{"formula": "MoSi2-type Au2Al", "sg": "#139", "case": "ε_biax = +1% in the (001) plane", "xc": "DFT (PBEsol)", "lowest optical phonon at the zone centre (negative if imaginary) [cm⁻¹]": 93.18}
{"formula": "InAl3N3As", "sg": "P3m1", "xc": "PET-OMAD-S (machine-learned potential)", "lowest optical phonon at the zone centre (negative if imaginary) [cm⁻¹]": 73.30}
{"formula": "Sr2VWO6", "sg": "#225", "xc": "MACE-MPA-0 (machine-learned potential)", "remark": "not the ground state", "lowest optical phonon at the zone centre (negative if imaginary) [cm⁻¹]": -137.4}
{"formula": "ZnAlAsSe", "sg": "#160", "xc": "DFT (PBEsol)", "lowest optical phonon at the zone centre (negative if imaginary) [cm⁻¹]": 60.21, "mean electronic relative permittivity": 8.469, "long-wavelength refractive index (mean over directions)": 2.910}
{"formula": "In2SnS", "sg": "#122", "case": "ε_biax = +0.75% in the (001) plane", "xc": "PET-OMat-S (machine-learned potential)", "lowest optical phonon at the zone centre (negative if imaginary) [cm⁻¹]": 33.64}
{"formula": "VMo2B2", "sg": "#127", "xc": "DFT (PBEsol)", "lowest optical phonon at the zone centre (negative if imaginary) [cm⁻¹]": 143.0, "resistivity from phonons at 300 K (in the basal plane) [μΩ cm]": 18.90, "resistivity from phonons at 300 K (along c) [μΩ cm]": 42.14, "electron-phonon coupling constant λ": 0.513, "electrons' mean free path at 300 K [nm]": 4.987}
{"formula": "BaHfBi2", "sg": "#166", "case": "ε_biax = +2% in the (0001) plane", "xc": "r2SCAN meta-GGA", "lowest optical phonon at the zone centre (negative if imaginary) [cm⁻¹]": 69.00}
{"formula": "Zr4N4At3Br", "sg": "#42", "xc": "rVV10", "lowest optical phonon at the zone centre (negative if imaginary) [cm⁻¹]": 32.89}
{"formula": "SbGaF6", "sg": "#148", "xc": "DFT (PBEsol)", "lowest optical phonon at the zone centre (negative if imaginary) [cm⁻¹]": 94.24, "mean electronic relative permittivity": 2.804, "long-wavelength refractive index (mean over directions)": 1.675, "birefringence (extraordinary less ordinary index)": 0.019}
{"formula": "BeHg3S4", "sg": "I-42m", "xc": "DFT (PBEsol)", "lowest optical phonon at the zone centre (negative if imaginary) [cm⁻¹]": 29.75, "mean lattice thermal conductivity at 300 K [W/(m K)]": 1.137, "lattice thermal conductivity across the c axis at 300 K [W/(m K)]": 1.208, "mean lattice thermal conductivity at 300 K with a single isotope of each element [W/(m K)]": 1.139}
{"formula": "Hf6N2O", "sg": "#162", "case": "pressure: 7.5 GPa", "xc": "r2SCAN meta-GGA", "lowest optical phonon at the zone centre (negative if imaginary) [cm⁻¹]": 104.5}
{"formula": "In3AlSb2As2", "sg": "#5", "case": "pressure: 1 GPa", "xc": "r2SCAN meta-GGA", "lowest optical phonon at the zone centre (negative if imaginary) [cm⁻¹]": 50.18}